{"formula": "TiSn3S7Se", "sg": "Cm", "case": "neutral S interstitial (S_i), relative to the pure elements, supercell of 24 atoms", "xc": "PET-OMAD-S+D3(BJ) (machine-learned potential)", "formation energy E_f [eV]": 0.41}
{"formula": "HfZr2CN2", "sg": "P3m1", "case": "neutral N monovacancy (V_N) (next to 6 Zr), relative to the pure elements, supercell of 24 atoms", "xc": "DFT-PBEsol", "formation energy E_f [eV]": 3.43}
{"formula": "In2AlN3", "sg": "P3m1", "case": "neutral In vacancy (site 2 of 4), 36-atom cell, from the pure elements", "xc": "PBE+D3", "remark": "doubtful: it includes the strain energy of another functional's geometry", "formation energy E_f [eV]": 6.21}
{"formula": "Ga3Al2P2As3", "sg": "Cm", "case": "neutral As antisite on the P site (As_P) (next to 3 Al and 1 Ga), relative to the pure elements, supercell of 30 atoms", "xc": "PW91", "remark": "doubtful: it includes the strain energy of another functional's geometry", "formation energy E_f [eV]": 0.32}
{"formula": "trigonal IrTe2", "case": "neutral Te monovacancy (V_Te), Ir-rich limit, 27-atom supercell", "xc": "DFT (LDA)", "remark": "doubtful: it includes the strain energy of another functional's geometry", "formation energy E_f [eV]": 2.85}
{"formula": "InGaSb2", "sg": "P1", "case": "neutral Ga-on-Sb antisite (next to 3 Ga and 1 In), 36-atom cell, from the pure elements", "xc": "SevenNet-0 (machine-learned potential)", "formation energy E_f [eV]": 0.67}
{"formula": "ordered AlSb0.75P0.25", "sg": "P-42m", "case": "neutral Sb interstitial (Sb_i), -1% biaxial (001) strain, 32-atom supercell, elemental reference states", "xc": "DFT-PBEsol", "formation energy E_f [eV]": 2.91}
{"formula": "titanium tantalum carbide (TiTaC2)", "sg": "R-3m", "case": "neutral Ti monovacancy (V_Ti), relative to the pure elements, supercell of 28 atoms", "xc": "DFT-PBEsol", "formation energy E_f [eV]": 6.80}
{"formula": "tantalum molybdenum sulfide (TaMo3S8)", "sg": "Pmm2", "case": "neutral interstitial O atom (O_i), relative to the pure elements, supercell of 24 atoms", "xc": "PBE+D3(BJ)", "formation energy E_f [eV]": 0.05}
{"formula": "ordered AlP0.5As0.5", "sg": "P-4m2", "case": "neutral P monovacancy (V_P), relative to the pure elements, supercell of 32 atoms", "xc": "DFT (LDA)", "remark": "doubtful: it includes the strain energy of another functional's geometry", "formation energy E_f [eV]": 4.44}
{"formula": "ZrSi5N8", "sg": "I-4", "case": "neutral N monovacancy (V_N) (next to 3 Si), relative to the pure elements, supercell of 28 atoms", "xc": "TPSS", "remark": "doubtful: it includes the strain energy of another functional's geometry", "formation energy E_f [eV]": 4.73}
{"formula": "Zn3SSeTe", "sg": "P3m1", "case": "neutral Zn monovacancy (V_Zn) (next to 1 S and 3 Te), relative to the pure elements, supercell of 24 atoms", "xc": "SevenNet-l3i5 (machine-learned potential)", "formation energy E_f [eV]": 1.68}
{"formula": "SiO2", "sg": "Ima2", "case": "neutral O monovacancy (V_O) (site 3 of 3), O-rich limit, 48-atom supercell", "xc": "DFT-r2SCAN", "formation energy E_f [eV]": 5.63}
{"formula": "B2 RuAl", "sg": "Pm-3m", "case": "neutral Al monovacancy (V_Al), Ru-rich limit, 32-atom supercell", "xc": "DFT-PBEsol", "formation energy E_f [eV]": 3.29}
{"formula": "GaAl3PAs3", "sg": "R3m", "case": "neutral Al antisite on the As site (Al_As) (next to 3 Al and 1 Ga), relative to the pure elements, supercell of 32 atoms", "xc": "rSCAN", "remark": "doubtful: it includes the strain energy of another functional's geometry", "formation energy E_f [eV]": 3.35}
{"formula": "barium zirconium titanium oxide (Ba2ZrTiO6)", "sg": "Cm", "case": "neutral interstitial Cu atom (Cu_i), relative to the pure elements, supercell of 30 atoms", "xc": "optB88-vdW", "remark": "doubtful: it includes the strain energy of another functional's geometry", "formation energy E_f [eV]": 5.37}
{"formula": "covellite CuS", "case": "neutral S monovacancy (V_S) (4-fold site), S-rich limit, 36-atom supercell", "xc": "DFT-r2SCAN", "remark": "doubtful: it includes the strain energy of another functional's geometry", "formation energy E_f [eV]": 1.76}
{"formula": "Pb2ZrTiO6", "sg": "P4mm", "case": "neutral O vacancy (next to 1 Ti), 30-atom cell, from the pure elements", "xc": "DFT (LDA)", "formation energy E_f [eV]": 5.54}
{"formula": "FePI", "sg": "Pmn21", "case": "neutral Fe vacancy, 24-atom cell, from the pure elements", "xc": "MACE-MPA-0 (machine-learned potential)", "remark": "doubtful: it relaxed to a cell whose proportions differ from the given one's by over 8%", "formation energy E_f [eV]": 0.39}
{"formula": "BiSb3Se6", "case": "neutral Se vacancy (site 4 of 6) in a sheet, 20-atom cell, from the pure elements", "xc": "PET-OMat-S (machine-learned potential)", "formation energy E_f [eV]": 1.84}
{"formula": "Ga3P2As", "sg": "Cm", "case": "neutral Ga antisite on the As site (Ga_As) (site 2 of 2), relative to the pure elements, supercell of 36 atoms", "xc": "DFT (LDA)", "remark": "doubtful: it includes the strain energy of another functional's geometry", "formation energy E_f [eV]": 1.96}
{"formula": "ordered Cs0.75Rb0.25F", "sg": "Pm-3m", "case": "neutral F monovacancy (V_F) (next to 6 Cs), relative to the pure elements, supercell of 32 atoms", "xc": "DFT-PBEsol", "formation energy E_f [eV]": 6.01}
{"formula": "BaRu2P2", "sg": "I4/mmm", "case": "neutral P vacancy, 25-atom cell, from the pure elements", "xc": "PET-OMat-S (machine-learned potential)", "formation energy E_f [eV]": 4.44}
{"formula": "magnesium oxide (MgO)", "sg": "Fm-3m", "case": "neutral O monovacancy (V_O), O-rich limit, 54-atom supercell", "xc": "MACE-MPA-0 (machine-learned potential)", "formation energy E_f [eV]": 7.43}
{"formula": "titanium molybdenum nitride (TiMoN2)", "sg": "P-6m2", "case": "neutral N monovacancy (V_N), relative to the pure elements, supercell of 36 atoms", "xc": "DFT-r2SCAN", "remark": "doubtful: it includes the strain energy of another functional's geometry", "formation energy E_f [eV]": 3.66}
{"formula": "sodium titanium oxide (NaTiO2)", "sg": "R3m", "case": "neutral O monovacancy (V_O) (3-fold site), relative to the pure elements, supercell of 28 atoms", "xc": "DFT-r2SCAN", "formation energy E_f [eV]": 6.20}
{"formula": "Pt5Ga3 intermetallic", "sg": "Cmmm", "case": "neutral Pt monovacancy (V_Pt) (next to 6 Ga and 6 Pt), Ga-rich limit, 32-atom supercell", "xc": "PET-OMAD-S (machine-learned potential)", "formation energy E_f [eV]": 0.23}
{"formula": "AgCuAs2S2", "sg": "Pmn21", "case": "neutral Cu-on-S antisite (next to 3 Ag and 1 As), 24-atom cell, from the pure elements", "xc": "DFT-PBEsol", "remark": "doubtful: it includes the strain energy of another functional's geometry", "formation energy E_f [eV]": 2.62}
{"formula": "indium scandium oxide (InScO3)", "sg": "R32", "case": "neutral Sc antisite on the In site (Sc_In), relative to the pure elements, supercell of 40 atoms", "xc": "DFT-PBE", "formation energy E_f [eV]": -4.96}
{"formula": "HfZr4C2N3", "sg": "Cm", "case": "neutral N monovacancy (V_N) (site 3 of 3), relative to the pure elements, supercell of 30 atoms", "xc": "DFT-PBE", "formation energy E_f [eV]": 3.00}
{"formula": "Sn2S2TeSe", "sg": "P3m1", "case": "neutral Sn antisite on the Te site (Sn_Te) (site 2 of 2), relative to the pure elements, supercell of 36 atoms", "xc": "PBE+D3(BJ)", "formation energy E_f [eV]": -0.34}
{"formula": "Be3Cu intermetallic", "sg": "C2/m", "case": "neutral Be monovacancy (V_Be) (site 1 of 3), Cu-rich limit, 24-atom supercell", "xc": "DFT (LDA)", "formation energy E_f [eV]": 0.96}